Simulation summary

Task: estimate the DFT-PBE result for Zn_Ga (10-fold site) in Au₃In₂Ga₄ (space group P-3m1) (Zn doping level: 25%).
Answer: density of states within about 0.4 eV of the Fermi energy 0.324 states/eV per atom

Q: What does DFT-PBEsol give for ThCr2Si2-type BaPd₂As₂ (space group I4/mmm)?
A: The density of states within about 0.4 eV of the Fermi energy is 0.505 states/eV per atom.

Task: estimate the DFT (LDA) result for Bi substituting for Se (next to 3 Ta) in TaWSe4 (space group P-6m2) (6.25% Bi).
Answer: density of states within about 0.4 eV of the Fermi energy 0.315 states/eV per atom

Task: estimate the rev-vdW-DF2 result for Pd₂Se₃S (space group Pc) (remark: doubtful).
Answer: density of states within about 0.4 eV of the Fermi energy 0.227 states/eV per atom